Calculations on a Ga atom (neighbours O at 1.77, 1.87, 1.88 and 2.06 Å; nearest metal Ga at 2.95 Å; 2.31 Å from the defect) at an O vacancy (charge +2; the missing O was bonded to 1 In and 2 Ga; nearest metals Ga at 2.1 Å, Ga at 2.3 Å, In at 2.4 Å, Ga at 3.1 Å and Ga at 3.2 Å) in amorphous ternary oxide containing indium and gallium in a mole ratio of 1 to 5 with LAK on r2SCAN geometries (remark: such values missed their lab check; a learned potential made the glass; includes a lasting rearrangement of the glass) yield a gallium-71 quadrupolar coupling C_Q of -21.2 MHz and a quadrupolar asymmetry parameter ηQ of 0.83.